Simulation summary

When Ti(N(CH3)2)Cp adsorbed on Si-terminated TiSi(210) (axes b < c < a) is calculated with rev-vdW-DF2 (remark: this method missed its lab check), the formation energy referenced to solid Ti and gas-phase CH₄, NH₃ and H₂ is 4.47 eV. We ran optB88-vdW//rev-vdW-DF2 on dmap adsorbed on Cu(111) (dmap: 1-dimethylamino-2-propoxide) (remark: the same calculation in rev-vdW-DF2 missed its lab check) and found that its ΔE_form (ref. CH₄(g), H₂O(g), NH₃(g), H₂(g)) is 3.44 eV. When surface-bound OH on silicon-terminated Mo₅Si₃(110) is calculated with RPBE//rev-vdW-DF2 (remark: the same calculation in rev-vdW-DF2 missed its lab check), the ΔE_form (ref. H₂O(g) and H₂(g)) is -0.59 eV. We ran rev-vdW-DF2 on the CH/Ni(111) adsorption system (remark: this method missed its lab check) and found that its ΔE_form (ref. CH₄(g) and H₂(g)) is 1.00 eV. We ran RPBE//rev-vdW-DF2 on surface-bound SiClCH₃ on silicon-terminated NiSi₂(111) (remark: the same calculation in rev-vdW-DF2 missed its lab check) and found that its ΔE_form (ref. CH₄(g), SiH₄(g), HCl(g), H₂(g)) is -0.21 eV. We ran RPBE//rev-vdW-DF2 on CCHCHCHC adsorbed on Al/Ni-terminated NiAl(110) (remark: the same calculation in rev-vdW-DF2 missed its lab check) and found that its ΔE_form (ref. CH₄(g) and H₂(g)) is 7.79 eV. When fluorine substituting for oxygen in amorphous InGaZnO₄ (n-type limit (EF at the CBM), chemical potentials set by ½F₂ and ½O₂, original first shell of the O site: Ga at 1.83 Å, In at 2.11, 2.18 and 2.27 Å) is calculated with DFT (r2SCAN) (remark: a learned potential made the glass; not checked against measurements; one site in one model; in a larger cell the conduction band may take its electrons; includes a lasting rearrangement of the glass), the E_form, charge state -1 is 1.13 eV. We ran DFT (r2SCAN) on self-trapped holes (peroxide, charge state +2) in amorphous In-Ga-O (In:Ga = 2:1) (on atoms within a few Å of an O site of the highest valence state, which started with In bonds of 2.06, 2.10 and 2.28 Å, for EC − EF = 0, perfect film taken as zero) (remark: a learned potential made the glass; not checked against measurements, and a related check on crystals missed; one site in one model) and found that its E_form, charge state +2 is 2.38 eV. When Ti(cyclo[CCHCHCHCH])Cp adsorbed on Si-terminated C54-TiSi2(111) is calculated with optB88-vdW//rev-vdW-DF2 (remark: the same calculation in rev-vdW-DF2 missed its lab check), the reaction energy of formation from solid titanium, gaseous CH₄ and gaseous H₂ is 8.75 eV. We ran hybrid DFT (HSE06) on V_O in amorphous In-Ga-Zn-O (In:Ga:Zn = 10:1:1 at. ratio) (mean over 9 sites with 4 In around the O site, Fermi level at the conduction band minimum, against ½O2) (remark: a learned potential made the glass; not checked against measurements) and found that its E_form, charge state +2 is 2.32 eV. We ran HISS on interstitial F in amorphous Ga2O3 (at a site where it rests at charge -1 as a fluoride ion, with F bonded to Ga at 2.07 Å, Ga at 2.18 Å, Fermi level at the conduction band minimum, against ½F2) (remark: a learned potential made the glass; not checked against measurements; one site in one model) and found that its E_form, charge state -1 is -4.10 eV. We ran rev-vdW-DF2 on atomic H adsorbed on Rh(111) precovered with 1.9 acac per nm² (1.57 nm² cell, acac: acetylacetonate) (remark: this method missed its lab check on clean surfaces) and found that its energy of formation from H₂(g) is -0.42 eV.